Simulation summary

At the DFT-r2SCAN level, cubic La4Rh7Ga6 (Im-3m, No. 229) shows a partial DOS of La 5d states at E_F per eV and La atom of 0.38, a partial DOS of La 4f states at E_F per eV and La atom of 0.051, a partial DOS of Rh 4d states at E_F per eV and Rh atom of 0.36, a partial DOS of Ga 4s states at E_F per eV and Ga atom of 0.025 and a partial DOS of Ga 4p states at E_F per eV and Ga atom of 0.53.